Simulation summary

Formula, Case, Method, Remark, Result
gaseous Zn(Me-amd), "name: (N,N'-dimethylacetamidinato)zinc", ωB97M-V without VV10//ωB97X-D3(BJ), -, dipole moment 2.43 D
gaseous HOSiH2OSiH2Cl, -, ωB97X-D3(BJ), -, dipole moment 0.84 D
gaseous Co(Me-amd)2, "Me-amd: N,N'-dimethylacetamidinate", PBE0-D3(BJ), a ground state's spin is unsure, electric dipole moment 0.02 D; HOMO energy (E_HOMO) -5.33 eV; calculated HOMO-LUMO gap 5.08 eV; zero-point vibrational energy 685.8 kJ/mol; S° at 298 K 592 J/(mol K)
gaseous Ru(EtCp)F, -, ωB97X-D3(BJ), -, dipole moment 3.75 D
gaseous MoO2Cl2(NCMe), NCMe: acetonitrile, PBE0-D3(BJ), -, dipole moment 7.89 D; E(HOMO) -8.83 eV; calculated HOMO–LUMO gap 6.15 eV; ZPVE 147.8 kJ/mol; standard molar entropy S°_m(298 K) 446 J/(mol K); calculated harmonic wavenumber of the strongest IR absorption band 1021 cm⁻¹
gaseous Hf(NMe2)3(NEt2), -, PBE0-D3(BJ), -, dipole moment 0.28 D; E(HOMO) -5.66 eV; calculated HOMO–LUMO gap 5.39 eV; ZPVE 1002.5 kJ/mol; standard molar entropy S°_m(298 K) 676 J/(mol K); calculated harmonic wavenumber of the strongest IR absorption band 2961 cm⁻¹
gaseous Hf(cyclo[NSiH2NHSiH2])I3, -, ωB97X-D3(BJ), -, dipole moment 3.25 D
K + Ge system (two neutral atoms in free space), "lowest state found, a positive value means Ge is the positive end of the dipole", scalar-relativistic r2SCAN, -, electric dipole moment μ(r = 0.5 Å) -0.48 D; electric dipole moment μ(r = 0.6 Å) -2.64 D; electric dipole moment μ(r = 0.7 Å) -3.03 D; electric dipole moment μ(r = 0.8 Å) -3.32 D; electric dipole moment μ(r = 0.9 Å) -5.11 D; electric dipole moment μ(r = 1 Å) -5.37 D